Q: What does transition-state theory on rev-vdW-DF2//r²SCAN+rVV10 give for MoO2Cl2 adsorbed on a full inhibitor layer of (dimethylamino)trimethylsilane (bound by SiMe3(NMe2) + H* → SiC3H9* + C2H7N; 3.1 per nm²), less one molecule per cell, on (-111) facet of monoclinic HfO2 bearing 2.3 terminal and 2.3 bridging hydroxyl (OH) groups per square nanometer (simulation cell cross-section 1.31 nm²) (remark: not checked against measurements; the reference layer relaxed to a lower form; with estimated vibrations)?
A: The Arrhenius activation energy for molecular desorption (400 °C) is 1.40 eV, the lg(k_des/s⁻¹), molecular desorption, T = 250 °C is 3.5, the lg(k_des/s⁻¹), molecular desorption, T = 400 °C is 6.6 and the lg(k_des/s⁻¹), molecular desorption, T = 550 °C is 8.5.

Q: What does transition-state theory on r²SCAN+rVV10 give for HfCl4 adsorbed on a full inhibitor layer of octylphosphonic acid (bound by OctPO3H2 + OH* → PC8H18O3* + H2O; 4.1 per nm²), less one molecule per cell, on amorphous SiO2 with 4.1 OH/nm² (simulation cell cross-section 1.45 nm²) (remark: not checked against measurements; it binds more strongly between the inhibitors; one patch of a glass that a learned potential made; rates may be too high at low temperature; the reference layer relaxed to a lower form; the slab has a lower form; with estimated vibrations)?
A: The Arrhenius activation energy for molecular desorption (250 °C) is 0.54 eV, the log10 A (s⁻¹), molecular desorption, 250 °C is 16.5, the lg(k_des/s⁻¹), molecular desorption, T = 150 °C is 10.0, the lg(k_des/s⁻¹), molecular desorption, T = 250 °C is 11.3 and the lg(k_des/s⁻¹), molecular desorption, T = 350 °C is 12.1.

Task: estimate the transition-state theory on rev-vdW-DF2//r²SCAN+rVV10 result for TaCl5 adsorbed on a full inhibitor layer of (dimethylamino)trimethylsilane (bound by SiMe3(NMe2) → SiC5H14N* + ½ H2; 1.9 per nm²), less one molecule per cell, on clean ruthenium (0001) surface (simulation cell cross-section 1.57 nm²) (remark: not checked against measurements; with estimated vibrations).
Answer: Arrhenius activation energy for molecular desorption (400 °C) 3.62 eV, lg(k_des/s⁻¹), molecular desorption, T = 250 °C -16.9, lg(k_des/s⁻¹), molecular desorption, T = 400 °C -9.1 and lg(k_des/s⁻¹), molecular desorption, T = 550 °C -4.2